When Sc3Co2In3 (space group P-62m) is calculated with r²SCAN with spin–orbit coupling, the MAE density is 0.34 MJ/m³ and the MCA energy is 0.17 meV per magnetic atom.
When the Y-P pair (Y$_\text{Ge}$–P$_\text{Ge}$) in α-quartz GeO$_{2}$ (space group No. 152) is calculated with PBE0, the (+1/0) donor level above the valence band is 1.68 eV.
When dehydroxylated pyrophyllite (Al$_{2}$Si$_{4}$O$_{11}$) (T/K = 300) is calculated with r²SCAN+rVV10, the lattice heat conductivity is 9.3 W/(m·K), the κ$_{lat}$ without phonon-isotope scattering is 9.3 W/(m·K), the phonon thermal conductivity κ$_{ph}$ in grains of size 100 nm is 7.7 W/(m·K), the phonon thermal diffusivity is 4.8 mm²/s and the heat-capacity-weighted anharmonic linewidth (% of frequency) is 1.6.
We ran r2SCAN meta-GGA on BaMgF$_{4}$ (space group No. 36) and found that its average linear coefficient of thermal expansion (CTE) at 200 K is 15.0 ×10⁻⁶ K⁻¹, its average linear coefficient of thermal expansion (CTE) at 300 K is 17.2 ×10⁻⁶ K⁻¹, its average linear coefficient of thermal expansion (CTE) at 400 K is 18.1 ×10⁻⁶ K⁻¹, its average linear coefficient of thermal expansion (CTE) at 500 K is 18.7 ×10⁻⁶ K⁻¹ and its average linear coefficient of thermal expansion (CTE) at 700 K is 19.1 ×10⁻⁶ K⁻¹.